{"compound": "K2PbO3", "space_group": "P6_3/mcm", "method": "r2SCAN", "average self-force constant of K [N/m]": 61, "average self-force constant of Pb [N/m]": 271, "average self-force constant of O [N/m]": 120}
{"compound": "ScIn2VO6", "space_group": "R3", "method": "r²SCAN+U", "max. phonon frequency [cm-1]": 664, "highest Γ-point LO phonon wavenumber [cm-1]": 654, "mean vibrational frequency [cm-1]": 341, "Debye temperature ΘD based on the mean phonon frequency ⟨ω⟩ [K]": 654, "largest gap in the phonon spectrum [cm-1]": 35, "vibrational zero-point energy [meV/atom]": 63.4}
{"compound": "Cu2MgGeTe4", "space_group": "I-42m", "system": "at 300 K", "method": "r²SCAN+rVV10", "a-axis lattice thermal conductivity [W/(m·K)]": 6.7, "κL,b [W/(m·K)]": 6.7, "lattice thermal conductivity along the c axis [W/(m·K)]": 5.1}
{"compound": "MgMnTe2", "space_group": "P-4m2", "system": "at 300 K", "method": "r²SCAN+rVV10", "ω at 50% κph accumulation (100 nm grains) [cm-1]": 42, "ω at 90% κph accumulation (100 nm grains) [cm-1]": 84}